* orthorhombic Ta$_{2}$O$_{5}$ (Pmm2), uniaxial [001] strain of +1%: r²SCAN maximum first-shell bond length around tantalum 2.362 Å, average strain perpendicular to the loading direction -0.361 %